Formula	Space group	System	Method	Result
Ca5SbP2	I4/mcm	-	PBEsol	mean density of states in a window of roughly ±0.4 eV centred on E_F 0.290 states/eV per atom
AlB2-type B₂Cr	-	Al(Cr) defect, 25% Al doping	HSE12s	mean density of states in a window of roughly ±0.4 eV centred on E_F 0.158 states/eV per atom; electron spin polarization in an energy window around E_F 14.12 %; total spin magnetic moment of the cell 7.163 μB; largest atomic spin magnetic moment 2.617 μB
ordered Sn₀.₆Ge₀.₄	No. 8	V(Sn)× defect (site 2 of 6), 30 atoms per supercell	mBEEF	mean density of states in a window of roughly ±0.4 eV centred on E_F 0.279 states/eV per atom
BaHfP₂	No. 166	-	HSE06	mean density of states in a window of roughly ±0.4 eV centred on E_F 0.099 states/eV per atom